Task: estimate the r²SCAN result for an antimony substitutional on germanium (site 2 of 3) in ordered TiGe₀.₇₅Si₁.₂₅ (space group C2) (1-in-9 replacement).
Answer: substitution energy 0.73 eV

Q: What does PET-OMat-S (machine-learned potential) give for a germanium substitutional on aluminum in chalcopyrite silver aluminum telluride (1-in-10 replacement)?
A: The substitution energy is 1.46 eV.

Q: What does r²SCAN give for N substituting for O (site 3 of 5) in In2PO5 (space group P-1) (1 in 20) (remark: doubtful: it includes the strain energy of another functional's geometry)?
A: The substitution energy is 4.36 eV.

Q: What does AM05 give for O substituting for S in LiScS2 (space group R-3m) (1 in 26) (remark: doubtful: it includes the strain energy of another functional's geometry)?
A: The substitution energy is -1.97 eV.

Q: What does PBE+D3 give for Br substituting for Se (site 1 of 2) in Sn4S3Se2Te3 (space group Pm) (1 in 4)?
A: The substitution energy is -0.77 eV.

Q: What does PBE give for a tin substitutional on gallium (site 2 of 3) in ordered Ga₀.₃₇₅Al₀.₆₂₅As (space group P3m1) (1-in-9 replacement)?
A: The substitution energy is 1.30 eV.

Task: estimate the r²SCAN result for a lead substitutional on barium in cubic barium fluoride (1-in-8 replacement).
Answer: substitution energy 4.95 eV

Q: What does MACE-MPA-0+D3(BJ) (machine-learned potential) give for a bromine substitutional on tellurium in ordered In₀.₇₅Ga₀.₂₅Te₀.₂₅Se₀.₇₅ (space group P3m1) (1-in-4 replacement)?
A: The substitution energy is -1.00 eV.

Q: What does r²SCAN+rVV10 give for a bromine substitutional on tellurium (site 3 of 9) in Bi₂Sb₄Te₉ (space group P1) (1-in-18 replacement) (remark: doubtful: it includes the strain energy of another functional's geometry)?
A: The substitution energy is -0.37 eV.

Task: estimate the revPBE result for C substituting for N (site 2 of 8) in GeSi2N4 (space group Pm) (1 in 16) (remark: doubtful: it includes the strain energy of another functional's geometry).
Answer: substitution energy 2.86 eV

Task: estimate the PBEsol result for a boron substitutional on silicon (next to 4 Si) in ordered Sn₀.₂₅Si₀.₇₅ (space group P3̄m1) (1-in-24 replacement).
Answer: substitution energy 0.78 eV

Q: What does PBE+D3(BJ) give for a bromine substitutional on tellurium (site 2 of 3) in tsumoite (bismuth monotelluride) (1-in-18 replacement) (remark: doubtful)?
A: The substitution energy is -0.16 eV.

Q: What does PW91 give for a germanium substitutional on indium in half-Heusler LiInSn (space group F4̄3m) (1-in-8 replacement) (remark: doubtful: it includes the strain energy of another functional's geometry)?
A: The substitution energy is 0.68 eV.

Task: estimate the PBE+rVV10L result for I substituting for Te in PbSnSe2Te (space group R3m) (1 in 7) (remark: doubtful: it includes the strain energy of another functional's geometry).
Answer: substitution energy -0.86 eV

Task: estimate the PET-OMAD-S+D3(BJ) (machine-learned potential) result for a germanium substitutional on silicon in silica (SiO₂) (space group C2/c) (1-in-12 replacement).
Answer: substitution energy 3.71 eV

Task: estimate the SevenNet-l3i5 (machine-learned potential) result for a germanium substitutional on arsenic (site 5 of 5) in Ga₂Al₄PAs₅ (space group P3m1) (1-in-15 replacement).
Answer: substitution energy 1.40 eV